Computed values

When SNF (space group P-421c, tetragonal) is calculated with r²SCAN+rVV10, the average volume per atom is 14.1 Å3/atom.

When In2Ni (space group Fm-3m, cubic) is calculated with LDA (remark: without LO-TO splitting), the highest Γ-point phonon frequency is 189 1/cm.

We ran AM05 on GaNi2Pd (space group P4/mmm, tetragonal) (biaxially strained by -0.8% in the (110) plane) and found that its DOS near E_F (about ±0.2 eV) is 0.960 states/eV per atom, its mean magnitude of the group velocity on the Fermi surface is 2.518 10⁵ m/s, its spin polarisation near the Fermi level is -35.78 %, its largest local magnetic moment (spin contribution) is 0.310 μ_B, its E_strain is 1.851 meV atom⁻¹ and its mean biaxial stress (tension positive) is -2.741 GPa.

When BiInCl6 (space group P312, trigonal) is calculated with vdW-DF-cx (remark: without LO-TO splitting), the highest Γ-point phonon frequency is 253 1/cm.

We ran PBEsol on TiRhCuGa (space group F-43m) (-2.4% biaxial strain in the (111) plane) and found that its DOS near E_F (about ±0.2 eV) is 0.782 states/eV per atom, its mean magnitude of the group velocity on the Fermi surface is 2.814 10⁵ m/s, its E_strain is 15.35 meV atom⁻¹ and its mean biaxial stress (tension positive) is -7.400 GPa.

We ran PBEsol on LiCs2Sb (space group F-43m, cubic) and found that its lowest Γ-point phonon frequency excluding acoustic modes (imaginary reported as negative) is 64.55 1/cm and its birefringence n_∥ − n_⊥ relative to the optic axis is 0.000.

When Al2RuCa (space group P4/mmm, tetragonal) (at the lattice parameters of CaRuGa2) is calculated with HSE12+SOC, the DOS near E_F (about ±0.2 eV) is 0.266 states/eV per atom and the mean magnitude of the group velocity on the Fermi surface is 6.982 10⁵ m/s.

We ran PET-OMat-S (machine-learned potential) on Zn4MgS3Te2 (space group I-4m2, tetragonal) (remark: without LO-TO splitting) and found that its highest Γ-point phonon frequency is 331 1/cm.

When BiLaNa2Se4 (space group P2/m, monoclinic) is calculated with HSE06, the E_form is -1.37 eV per atom.

We ran LDA on Tl2CuAgS4 (space group I-42m, tetragonal) (biaxially strained by +3.6% in the (001) plane) and found that its E_strain is 8.927 meV atom⁻¹ and its mean biaxial stress (tension positive) is 1.700 GPa.

When CdBaCO3F2 (space group P63/m, hexagonal) (at the lattice parameters of BaZnCO3F2) is calculated with r2SCAN, the mean nearest-neighbour (NN) spacing is 1.804 angstrom and the average Cd-site bond length (5 nearest neighbors) is 2.251 angstrom.

We ran HSE06 on Sc2AlF9 (space group P-3m1) (-2.4% biaxial strain in the (0001) plane, other dimensions held) and found that its calculated bandgap energy is 9.22 eV.

When Ag8TeSe3 (space group P1, triclinic) is calculated with PET-OMAD-S+D3(BJ) (machine-learned potential) (remark: doubtful: it relaxed to a cell whose proportions differ from the given one's by over 8%), the G_VRH is 16.88 GPa, the Young's modulus E in the Hill approximation is 47.52 GPa, the highest Gamma-point phonon wavenumber of the calculated cell is 207.2 1/cm, the enthalpy of mixing ΔH_mix from the P212121 end members Ag2Te and Ag2Se is 2.265 meV atom⁻¹, the ν_H is 0.407 and the longitudinal acoustic velocity (polycrystalline average) is 3.440 km/s.

We ran r2SCAN on Nb3VSn2 (space group Amm2) (on the lattice of HfNb3Sn2) and found that its DOS near E_F (about ±0.2 eV) is 0.496 states/eV per atom.

We ran AM05 on AlInP2 (space group R3m, rhombohedral) and found that its average volume per atom is 22.9 Å3/atom.

When Al2InSb3 (space group Imm2, orthorhombic) is calculated with PBEsol, the calculated bandgap energy is 0.80 eV.